Computed values

Compound	Space group	Case	Method	Remark	Result
HfRhBi	No. 216	-	DFT (r2SCAN)	-	elastic stiffness c44 55.45 GPa; Poisson's ratio (Voigt–Reuss–Hill average) 0.323; longitudinal wave speed c_L in a polycrystal 4.130 km s⁻¹; aggregate shear-wave velocity V_S 2.112 km s⁻¹; Debye temperature from elastic constants 253.1 K
CoPd5	No. 189	-	hybrid DFT (HSE06)	doubtful: the run may have ended in a false, metastable or unconverged electronic or spin state	volume per atom 14.7 Å³ per atom
HfPt2Cu	I4/mmm	-	DFT (PBEsol)	-	lowest zone-centre optic mode frequency (negative when imaginary) 116.7 cm-1
CdRh2Al	Fm-3m	-	hybrid DFT (HSE06)	without LO-TO splitting	highest-frequency Γ mode without LO–TO splitting 248 cm-1
Li2HgSiSe2Te2	No. 42	+1.2% shear, axes [010] and [100]	DFT (r2SCAN)	-	lowest zone-centre optic mode frequency (negative when imaginary) 20.92 cm-1
ZnAlAsS	No. 160	-	WC	-	lowest zone-centre optic mode frequency (negative when imaginary) 66.52 cm-1
InHfSb	No. 129	-	DFT (r2SCAN)	-	formation energy -0.29 eV atom⁻¹
TiSnS4	No. 164	(0001) biaxial strain, ε_∥ = +2.25%, ε_⊥ = 0	r2SCAN+D3(BJ)	-	average distance from each atom to its closest neighbor 2.516 Å; shortest S–neighbor distance in the first coordination shell 2.472 Å; d_max from S to its first coordination shell 2.560 Å
Ca2MgNP	No. 123	-	DFT (r2SCAN)	without LO-TO splitting	highest-frequency Γ mode without LO–TO splitting 590 cm-1
Nb2V3Al	No. 166	-	HISS	-	volume per atom 14.9 Å³ per atom
Ba2TiTaO6	No. 123	using the Ba2ZrTaO6 cell parameters	DFT (r2SCAN)	-	density of states within about 0.2 eV of the Fermi energy 0.287 states/eV per atom
Pd5AuCu2	No. 139	-	MACE-MPA-0 (machine-learned potential)	-	K_0 144 GPa
Sc4Te5Se	No. 5	-	PET-OMAD-S (machine-learned potential)	-	aggregate shear-wave velocity V_S 2.174 km s⁻¹; Debye temperature from elastic constants 237.1 K
LaPtAlSi2	I4mm	-	DFT (PBEsol)	-	K_0 117 GPa
TiW3CN3	No. 25	-	DFT (PBEsol)	-	formation energy -0.78 eV atom⁻¹
MgHg2Se2Te	Imm2	-	hybrid DFT (HSE06)	-	calculated E_g^dir 0.833 eV